First-principles data

Pd8SeS (P-4) by DFT (LDA) (remark: doubtful: it includes the strain energy of another functional's geometry) -> mixing enthalpy with respect to P-421c Pd4Se and P-421c Pd4S -0.584 meV/atom
Mg6La2Si3 (#157), Hf_{La}, 1 in 12 by rSCAN -> D(E) averaged from about 0.4 eV below to about 0.4 eV above EF 0.218 states/eV per atom